Simulation summary

At the r2SCAN+rVV10 level, Pnma Ni3B(010) on R-3m B6O(10-11) shows a shortest film–substrate distance of 1.96 Å and an interfacial dipole shift of -0.452 eV.
According to r2SCAN+rVV10, cubic erbium antimonide (100)/cubic strontium sulfide (100) has a shortest film–substrate distance of 2.91 Å and an interfacial dipole shift of 1.98 eV.
According to r2SCAN+rVV10, Rh(001) on MgGa2O4(001) (spinel structure) (remark: this method failed a lab check: a work of adhesion's change between two substrates) has an ideal work of separation (W_sep) of 1.35 J m⁻², a metal–substrate work of adhesion Wa (not exceeding 2σ_metal) of 1.35 J m⁻² and an angle of contact of 124 °.
At the r2SCAN+rVV10 level, cubic rubidium bromide (100)/monoclinic Zn3Mo2O9(10-2), fit 2 shows a separation work of 0.352 J m⁻², a shortest film–substrate distance of 2.45 Å and an interfacial dipole shift of -1.18 eV.